First-principles data

Crystal & Space group & Case & Method & Remark & Result \\
\hline
Co7Ge6Zr4 & Im-3m, no. 229 & Ni substitutional on Co (6-fold site), sublattice concentration 1/14 & HSE & - & N(E) within ~0.4 eV of E_F 0.386 states/eV per atom \\
C8Nb3Ta5 & P4/mmm, no. 123 & neutral Ta vacancy (site 2 of 2), 32-atom supercell & GGA-PBEsol & - & N(E) within ~0.4 eV of E_F 0.321 states/eV per atom \\
GaRhZn2 & P63/mmc, no. 194 & neutral Zn-on-Ga antisite defect, 32-atom supercell & HSE & - & N(E) within ~0.4 eV of E_F 0.382 states/eV per atom \\
A15 PdV3 & - & - & HSE & - & N(E) within ~0.4 eV of E_F 0.900 states/eV per atom \\
CoSiTi & P-62m, no. 189 & Ag substitutional on Co, sublattice concentration 1/9 & GGA-PBEsol & - & N(E) within ~0.4 eV of E_F 0.729 states/eV per atom \\
Ir3Mo8Nb4Rh & Cm, no. 8 & - & r2SCAN+SOC & - & N(E) within ~0.4 eV of E_F 0.975 states/eV per atom \\
Cu4Ge4Ta5 & P-1, no. 2 & neutral N at an interstitial site, 26-atom supercell & GGA-PBEsol & doubtful: it relaxed to a cell whose proportions differ from the given one's by over 8% & N(E) within ~0.4 eV of E_F 0.354 states/eV per atom \\
GeLa2Rh3 & P63/mmc, no. 194 & - & HSE & - & N(E) within ~0.4 eV of E_F 0.528 states/eV per atom \\
AsCu3S3Se & Cm, no. 8 & - & r²SCAN & - & N(E) within ~0.4 eV of E_F 0.230 states/eV per atom \\
Mn2O6Zn & P-31m, no. 162 & - & HSE & - & N(E) within ~0.4 eV of E_F 0.176 states/eV per atom; spin polarization near the Fermi level 100 %; maximum site-projected spin moment 2.682 μ_B \\
TaNb2Mo3 & Cmmm & Mn substituting for Mo (next to 4 Mo and 4 Nb), 1 in 12 & r²SCAN & - & N(E) within ~0.4 eV of E_F 0.716 states/eV per atom \\
Ga3Pt4Y2Zn & C222, no. 21 & In substitutional on Ga (8-fold site), sublattice concentration 1/9 & SG4 & - & N(E) within ~0.4 eV of E_F 0.457 states/eV per atom \\
Pd2Pt6Si & Immm & - & r²SCAN & - & N(E) within ~0.4 eV of E_F 0.915 states/eV per atom \\
Be17Zr2 & R-3m, no. 166 & neutral Be vacancy (12-fold site), 38-atom supercell & r²SCAN & - & N(E) within ~0.4 eV of E_F 0.181 states/eV per atom \\
Ni12CrGe5 & C2/m & close pair & HSE & - & N(E) within ~0.4 eV of E_F 0.298 states/eV per atom; spin polarization near the Fermi level 2.23 %; total spin moment per cell 15.72 μ_B; maximum site-projected spin moment 3.332 μ_B \\
Ru2O5 & C2/c & F substituting for O (site 2 of 3), 1 in 20 & HSE & - & N(E) within ~0.4 eV of E_F 0.407 states/eV per atom \\
Pd3PtTe8 & C2/m, no. 12 & neutral Pt-on-Pd antisite defect (site 1 of 2), 36-atom supercell & HISS & - & N(E) within ~0.4 eV of E_F 0.327 states/eV per atom \\
CrNi3Te4 & P-43m & - & r²SCAN & - & N(E) within ~0.4 eV of E_F 0.717 states/eV per atom; spin polarization near the Fermi level 1.42 %; maximum site-projected spin moment 2.796 μ_B \\
Mg7Pt2Au2 & Imm2 & - & HSE & - & N(E) within ~0.4 eV of E_F 0.273 states/eV per atom \\
CaPd4Sn2 & I4/mcm, no. 140 & Cd substitutional on Pd, sublattice concentration 1/16 & HSE & - & N(E) within ~0.4 eV of E_F 0.329 states/eV per atom \\
Al5Ni2RhRu2 & P4mm, no. 99 & neutral Ru vacancy (8-fold site), 40-atom supercell & r2SCAN-L & - & N(E) within ~0.4 eV of E_F 0.406 states/eV per atom \\
Mg2PdPt & Cmmm, no. 65 & - & HSE & - & N(E) within ~0.4 eV of E_F 0.197 states/eV per atom \\
Fe2Hf3In3 & P31m, no. 157 & Cd substitutional on In, sublattice concentration 1/9 & HSE & - & N(E) within ~0.4 eV of E_F 0.551 states/eV per atom \\
GaRhY & Pnma, no. 62 & neutral Ga vacancy, 24-atom supercell & HSE12s & - & N(E) within ~0.4 eV of E_F 0.500 states/eV per atom \\